Computed values

compound & method & remark & result & expt. \\
\hline
zinc-blende AlSb(111)B covered by orthorhombic Ag5SbS4(010) & r²SCAN+rVV10 & - & work of separation per unit area 1.09 J/m2; closest atomic contact across the interface 2.39 Å; interface dipole potential 0.55 eV & - \\
F-43m GaAs(100) on P-4m2 InGaP2(001) [zincblende (100)], fit 4 & DFT-HSE06 & not checked against measurements & valence band discontinuity ΔEv (positive if higher in the film) 0.37 eV; conduction band discontinuity ΔEc (positive if higher in the film) -0.09 eV & the interface of GaAs with Ga0.5In0.5P: valence band offset 0.3 eV (GaAs's edge is the higher, lattice-matched); the interface of GaAs with In0.5Ga0.5P: conduction band offset 0.19 eV (In0.5Ga0.5P's edge is the higher) \\
orthorhombic Ba2ZnBi2(110)/trigonal La2O3(0001) heterojunction & r²SCAN+rVV10 with HSE06 band edges & - & valence band discontinuity ΔEv (positive if higher in the film) 3.84 eV; conduction band discontinuity ΔEc (positive if higher in the film) -1.40 eV & - \\
rhombohedral MgTiO3(0001)/rhombohedral AlF3(10-11) heterojunction & r²SCAN+rVV10 with HSE06 band edges & - & valence band discontinuity ΔEv (positive if higher in the film) 4.23 eV; conduction band discontinuity ΔEc (positive if higher in the film) -1.25 eV & - \\
rhombohedral AgInO2(01-12) covered by cubic GaAs(110) & r²SCAN+rVV10 & - & work of separation per unit area 0.84 J/m2; closest atomic contact across the interface 1.90 Å; interface dipole potential 0.44 eV & - \\
orthorhombic Ag2BaSnS4(001)/tetragonal Zr3GeO8(001) heterojunction & r²SCAN+rVV10 with HSE06 band edges & - & valence band discontinuity ΔEv (positive if higher in the film) 3.38 eV; conduction band discontinuity ΔEc (positive if higher in the film) -1.02 eV & - \\
orthorhombic SrBi2Ta2O9(100) covered by L21 Co2FeAl(100) & r²SCAN+rVV10 & - & closest atomic contact across the interface 1.78 Å; interface dipole potential -1.99 eV & - \\
I-42d MgSiAs2(001) on P-4m2 AlGaAs2(001) [zincblende (100)], fit 3 & r²SCAN+rVV10 with HSE06 band edges & not checked against measurements & valence band discontinuity ΔEv (positive if higher in the film) -0.10 eV; conduction band discontinuity ΔEc (positive if higher in the film) -0.09 eV & - \\
ErAu2 in contact with 4H-SiC(0001) & DFT-r2SCAN & - & interfacial energy 1.87 J/m2 & - \\
F-43m SiGe(110) on Pnma YCrO3(001) & r²SCAN+rVV10 with HSE06 band edges & - & valence band discontinuity ΔEv (positive if higher in the film) 2.78 eV; conduction band discontinuity ΔEc (positive if higher in the film) -0.65 eV & - \\
interface of β-Al1.25In0.25Ga0.5O3 with β-Ga2O3, (010) orientation, at the in-plane lattice constant of β-Ga2O3 & a dielectric-dependent hybrid + spin-orbit coupling & this method failed a lab check: barrier for holes & valence band discontinuity ΔEv (positive if higher in the first layer) -0.127 eV & - \\
baddeleyite-structured ZrO2(111)/Ag(001) interface & r²SCAN+rVV10 & - & interfacial distance 2.04 Å & - \\